Computed values

Task: estimate the HSE06 result for an Ar interstitial defect in m-HfO2 (chemical potentials referenced to the elemental phases) (remark: a lower state may be missing; not checked against measurements).
Answer: formation energy with Fermi level in mid gap 7.05 eV, most stable charge with Fermi level in mid gap 0.00 e, formation energy with Fermi level at valence band top (charge +2) 3.80 eV, formation energy with Fermi level at valence band top (charge 0) 7.05 eV and formation energy with Fermi level at valence band top (charge -1) 12.50 eV

Task: estimate the r²SCAN with HSE06 band edges result for substitutional Ru on the Ga site in CuAu-ordered Ga0.5Al0.5As [P-4m2] (ordered alloy, chemical potentials referenced to the elemental phases) (remark: not checked against measurements).
Answer: formation energy with Fermi level in mid gap 2.53 eV and most stable charge with Fermi level in mid gap 0.00 e